DFT results

| formula | symmetry | case | functional | remark | result |
|---|---|---|---|---|---|
| Mg3BN3 | P63/mmc | -2% biaxial strain in the (0001) plane | GGA-PBEsol | without LO-TO splitting | highest optical phonon frequency at Γ 1829 cm-1 |
| Rb₄I₃BrF₄ | Amm2 | - | r²SCAN | - | effective mass of electrons 0.97 m_0 |
| Mg₃HgS₄ | P4̄3m | - | GGA-PBEsol | - | bulk modulus B_0 59 GPa |
| EuAs₂O₄I | P4/mmm | - | GGA-PBEsol | - | softest optical mode frequency at q = 0 (negative if unstable) -205.7 cm-1 |